First-principles data

| compound | space group | case | theory | remark | result |
|---|---|---|---|---|---|
| AlCu₂O₇Sr₂Y | Ima2, #46 | calculated at 600 K | r²SCAN | - | κL along a 1.2 W/(m·K); lattice thermal conductivity κl in the b direction 1.9 W/(m·K); κ_lat (c axis) 2.4 W/(m·K) |
| monoclinic Cu₂S₃Si | Cc, #9 | - | r²SCAN | - | RMS atomic displacement (S, a axis, 298 K) 0.089 Å; b-axis RMS displacement of S at 298 K 0.088 Å; rms thermal displacement of S atoms parallel to c at 298 K 0.089 Å |
| BaFrS₄Sb | P2₁/m, #11 | - | r2SCAN+rVV10 | - | average on-site harmonic force constant for francium 26 N/m; average on-site harmonic force constant for barium 65 N/m; average on-site harmonic force constant for antimony 325 N/m; average on-site harmonic force constant for sulfur 106 N/m |
| C₂H₆BaN₈O₄ | C2/c, #15 | electron transport | r2SCAN + spin-orbit coupling | - | Seebeck coefficient S at T = 900 K and doping concentration 1e+18 cm⁻³ -778 uV/K; Seebeck coefficient S at T = 900 K and doping concentration 1e+19 cm⁻³ -579 uV/K; Seebeck coefficient S at T = 900 K and doping concentration 1e+20 cm⁻³ -380 uV/K; Seebeck coefficient S at T = 900 K and doping concentration 1e+21 cm⁻³ -177 uV/K |
| Cu₂MoO₅ | C2/m, #12 | - | r²SCAN | - | average on-site harmonic force constant for copper 180 N/m; average on-site harmonic force constant for molybdenum 914 N/m; average on-site harmonic force constant for oxygen 240 N/m |
| Bi6SeO12 | R-3 | electrons | r2SCAN + spin-orbit coupling | - | Seebeck coefficient S at room temperature and doping concentration 1e+18 cm⁻³ -600 uV/K; Seebeck coefficient S at room temperature and doping concentration 1e+19 cm⁻³ -402 uV/K; Seebeck coefficient S at room temperature and doping concentration 1e+20 cm⁻³ -204 uV/K; Seebeck coefficient S at room temperature and doping concentration 1e+21 cm⁻³ -43 uV/K |
| Y6Ge3S14 | P3 | - | r2SCAN + spin-orbit coupling | The undoped crystal's own electrons and holes change the coefficient by 10 μV/K or more up to 10¹⁸ per cm³ at 900 K, and the second set's often at heavier doping and lower temperature too. Those values hang on the gap, and on giving electrons and holes the same relaxation time. r2SCAN usually makes a gap too narrow. HSE06 gives these bands a gap of 1.98 eV; The holes are so heavy that they may hop rather than move in bands, which the calculation assumes | thermoelectric power of the undoped crystal at 900 K with density-of-states scattering -743 uV/K |
| Na2YbGeO4 | I-42m | at 300 K | r²SCAN | - | a-axis κph within one 100 nm crystallite 4.8 W/(m·K); b-axis κph within one 100 nm crystallite 4.8 W/(m·K); lattice contribution to the thermal conductivity along c within one grain of size 100 nm 2.6 W/(m·K) |